First-principles data

amorphous 3:2:1 indium-gallium-zinc oxide, O atom (neighbours In at 2.07 Å (which has 5 O), In at 2.16 Å (5 O), In at 2.17 Å (5 O), In at 2.30 Å (5 O)), quenched sample no. 6, free of defects by r²SCAN (remark: not checked against measurements; a learned potential made the glass) -> O 1s binding energy shift in the initial-state approximation, relative to the O mean in the pristine film 0.19 eV
a-Ga-Zn-O (cation ratio Ga:Zn = 1:2), O atom (bonded to 1 Ga and 3 Zn; 3.87 Å from the defect) at an O vacancy (charge 0; the missing O was bonded to 1 Ga and 3 Zn; nearest metals Ga at 1.4 Å, Zn at 1.6 Å, Zn at 2.2 Å, Zn at 2.3 Å and Zn at 3.2 Å) by r²SCAN (remark: not checked against measurements; a learned potential made the glass; with the core hole its sign may differ) -> O 1s binding energy shift in the initial-state approximation, relative to the O mean in the pristine film -0.09 eV, ΔEB(O 1s, initial state) with respect to the same site in the defect-free cell 0.14 eV